Formula; Space group; Case; Functional; Remark; Conduction-band effective mass [m₀]
tetragonal Al2AsBi; P-4m2, tetragonal; -; r²SCAN+D3(BJ); -; 0.08
ScInB2N4; P3m1; 2 + 2 superlattice; PBE; -; 0.53
hexagonal SiGe; P-6m2, hexagonal; -; PBEsol; doubtful: the gap is so narrow that the bands may be inverted; 0.39
h-scandium nitride; -; -; r2SCAN; -; 0.38